Simulation summary

r2SCAN predicts that a free-standing 1.16 nm thick (101) film of Al3Hf (I4/mmm) (D0₂₂ structure, 13 atomic layers, Al-terminated on both faces with the cut 0.90 Å above the next Al layer) (remark: not checked against measurements; partly reconstructed from the ideal cut) has an energy per atom relative to the bulk crystal at 0 K (excess atoms referenced to Al metal) of 0.276 eV/atom and a surface energy per nominal area at 0 K (excess atoms referenced to Al metal) of 1.52 J m⁻².
PBEsol on rescaled r2SCAN geometries gives a free-standing 3.02 nm thick (111) film of ScAl (Pm-3m) (31 atomic planes thick, aluminum outermost on each side) (remark: not checked against measurements) an energy per atom relative to the bulk crystal at 0 K (excess atoms referenced to Al metal) of 0.128 eV/atom and a surface energy per nominal area at 0 K (excess atoms referenced to Al metal) of 1.64 J m⁻².